First-principles data

Within HSE06, the Ga–H complex (Ga$_{Mg}$–H$_{i}$) in cubic MgO (Fm-3m, no. 225) (charge -1, spin 1/2, about C3v symmetry, nucleus: Mg with 6 O at 2.01 to 2.12 Å, 4.29 Å from the atom with the most spin, mean of 3 alike) (remark: this charge is never the stable one; the isotropic part lacks core polarization) is found to have an isotropic part of the ²⁵Mg hyperfine tensor of -7.25 MHz and an axial component b of the ²⁵Mg hyperfine tensor (A$_∥$ = A$_{iso}$ + 2b) of -0.40 MHz.
Within PBEsol on HSE06 geometries, the Ge–Mg complex (Ge$_{Al}$–Mg$_{Al}$) in alpha-Al$_2$O$_3$ (R-3c, no. 167) (charge +1, spin 1/2, about C1 symmetry, nucleus: Mg with 6 O at 1.93 to 2.11 Å, part of the defect, 2.01 Å from the atom with the most spin) (remark: HSE06, which gave the structure, may spread the hole too far; the isotropic part lacks core polarization) is found to have an isotropic part of the ²⁵Mg hyperfine tensor of 1.79 MHz and an axial component b of the ²⁵Mg hyperfine tensor (A$_∥$ = A$_{iso}$ + 2b) of -0.34 MHz.